With MS-B86bl, we obtain for orthorhombic PdZrGe (Pnma) (remark: doubtful: it includes the strain energy of another functional's geometry) a formation energy of -1.0 eV atom⁻¹.

Calculations on Sn2PtSe6 (C2/m) with rev-vdW-DF2 yield a formation energy of -0.4 eV atom⁻¹.

With PET-OMAD-S (machine-learned potential), we obtain for triclinic GaB4As2P2Sb (P1) a formation energy of -0.1 eV atom⁻¹.

With GGA-PBEsol, we obtain for orthorhombic V2TiSi6 (C222) a formation energy of -0.6 eV atom⁻¹.

Calculations on tetragonal AlGaBaTe4 (P4/nbm) with r2SCAN+D4 (remark: doubtful: it includes the strain energy of another functional's geometry) yield a formation energy of -1.0 eV atom⁻¹.

Calculations on tetragonal ordered Sr0.5Ca0.5S (I41/amd) with GGA-PBEsol yield a formation energy of -2.2 eV atom⁻¹.

Calculations on trigonal MoNb5N6 (P-31m) with DFT-LDA (remark: doubtful: it includes the strain energy of another functional's geometry) yield a formation energy of -1.5 eV atom⁻¹.

With HSE, we obtain for rhombohedral CoAuIn2Sb2 (R-3m) (remark: doubtful: it includes the strain energy of another functional's geometry) a formation energy of 0.0 eV atom⁻¹.

Calculations on monoclinic ReMo2WSe8 (Pm) with rVV10 yield a formation energy of -0.4 eV atom⁻¹.

Calculations on tetragonal Al5Ir4Ti (P4/mmm) with HSE (remark: doubtful: it includes the strain energy of another functional's geometry) yield a formation energy of -1.0 eV atom⁻¹.

Calculations on tetragonal ordered Cd0.625Hg0.375Te (P-4) with SCAN (remark: doubtful: it includes the strain energy of another functional's geometry) yield a formation energy of -0.4 eV atom⁻¹.

With r²SCAN, we obtain for Co2B (I4/mcm) a formation energy of -0.2 eV atom⁻¹.